Cu6Ir3Pt (P-6m2), Pb substituting for Pt, 25% Pb by DFT (PBEsol) → lattice constant a 2.656 Å, lattice constant c 21.36 Å, mean distance from the doped site to its 12 nearest neighbours 2.777 Å, change in volume per atom 1.468 %
NbMoS2Se2 (P-6m2) by PBE+D3(BJ) → lattice constant a 3.290 Å, lattice constant c 12.20 Å
InP3 (R-3m), arsenic substituting for phosphorus, dopant: As, 8.33% by r2SCAN meta-GGA → lattice constant a 7.514 Å, lattice constant c 10.13 Å, mean distance from the doped site to its 2 nearest neighbours 2.321 Å, change in volume per atom 1.210 %
MgHgTe2 (R3m) by r2SCAN meta-GGA → lattice constant a 4.622 Å, lattice constant c 22.44 Å
InGaSeTe (R3m) by PBE+D3(BJ) → lattice constant a 4.041 Å, lattice constant c 24.77 Å
Ga4TeSe3 (P3m1), tin substituting for gallium (site 2 of 4), sublattice concentration 1/16 by PBE+D3(BJ) → lattice constant a 3.887 Å, lattice constant c 16.11 Å, mean distance from the doped site to its 4 nearest neighbours 2.695 Å, change in volume per atom 1.665 %
CuAu-ordered AlGaN2, silicon substituting for nitrogen, sublattice concentration 1/16 by DFT (PBE) → lattice constant a 3.217 Å, lattice constant c 4.555 Å, mean distance from the doped site to its 4 nearest neighbours 2.276 Å, change in volume per atom 5.266 %
ε-Ag3Sn (Pmmn) by DFT (PBE) → lattice constant a 4.877 Å, lattice constant b 6.058 Å, lattice constant c 5.259 Å [experimental value: a = 2.99, c = 4.81 Å (on the paper's own axes)]
TaMoC2 (P-6m2) by r2SCAN meta-GGA → lattice constant a 2.973 Å, lattice constant c 5.690 Å
Al2PAs (R3m), germanium substituting for arsenic, sublattice concentration 1/7 by DFT (PBEsol) → lattice constant a 3.929 Å, lattice constant c 19.49 Å, mean distance from the doped site to its 4 nearest neighbours 2.436 Å, change in volume per atom 0.280 %
PbS, 2D form by DFT-LDA → lattice constant a 4.122 Å, height between the outermost atoms 2.812 Å
LaPt3Ga2 (P6/mmm), Al substituting for Ga, 16.7% Al by r2SCAN meta-GGA → lattice constant a 5.631 Å, lattice constant c 3.994 Å, mean distance from the doped site to its 6 nearest neighbours 2.553 Å, change in volume per atom -0.137 %
C (R-3m), substitutional boron (site 2 of 2), sublattice concentration 1/64 by rVV10 → lattice constant a 2.476 Å, lattice constant c 20.67 Å, mean distance from the doped site to its 3 nearest neighbours 1.489 Å, change in volume per atom 0.667 %
BaCd2CSe (P3m1), As substituting for Se, under -1% of biaxial strain in the (0001) plane (on the ordered crystal's own axes), 1 in 6 by DFT (PBE) → lattice constant a 4.233 Å, lattice constant c 7.769 Å, mean distance from the doped site to its 3 nearest neighbours 2.690 Å, change in volume per atom -0.293 %
ZrTiSi2 (Pmc21) by DFT (PBE) → lattice constant a 3.727 Å, lattice constant b 5.180 Å, lattice constant c 6.811 Å, density 4.931 g/cm³, mean distance to the nearest neighbour 2.549 Å, shortest distance between two atoms 2.437 Å
In4GaAlSb6 (Pm) by r2SCAN meta-GGA → lattice constant a 7.860 Å, lattice constant b 4.548 Å, lattice constant c 11.11 Å
LaPtInSi2 (Pmm2), germanium substituting for silicon (site 3 of 4), dopant: Ge, 12.5% by DFT (PBE) → lattice constant a 4.438 Å, lattice constant b 4.494 Å, lattice constant c 10.45 Å, mean distance from the doped site to its 5 nearest neighbours 2.685 Å, change in volume per atom 0.944 %
Si3C (P-4m2) by r2SCAN meta-GGA → lattice constant a 3.428 Å, lattice constant c 4.999 Å
MgMnZn2Cl8, copper substituting for zinc in a sheet, sublattice concentration 1/6 by DFT (PBE) → lattice constant a 7.324 Å, lattice constant b 12.55 Å, height between the outermost atoms 3.060 Å, mean distance from the doped site to its 6 nearest neighbours 2.520 Å, change in area per atom -0.188 %
Hf7TiC4N4 (Pmm2), Mo substituting for Hf (site 5 of 5), 1 in 14 by DFT (PBE) → lattice constant a 3.227 Å, lattice constant b 9.044 Å, lattice constant c 6.452 Å, mean distance from the doped site to its 6 nearest neighbours 2.282 Å, change in volume per atom -1.000 %
In4P3Sb (P-43m) by r2SCAN meta-GGA → lattice constant a 6.067 Å
ZnSn3O4 (P4mm) by rev-vdW-DF2 → lattice constant a 3.869 Å, lattice constant c 9.442 Å, density 5.704 g/cm³, mean distance to the nearest neighbour 2.157 Å, mean distance from Zn to its 4 nearest neighbours 2.007 Å
β-CuI (P63mc), manganese substituting for copper, sublattice concentration 1/18 by DFT (PBEsol) → lattice constant a 4.203 Å, lattice constant c 6.929 Å, mean distance from the doped site to its 4 nearest neighbours 2.655 Å, change in volume per atom 0.899 %
BaNiS2 (P4/nmm), aluminum substituting for nickel, dopant: Al, 12.5% by DFT (PBE) → lattice constant a 4.446 Å, lattice constant c 8.983 Å, mean distance from the doped site to its 5 nearest neighbours 2.372 Å, change in volume per atom 1.737 %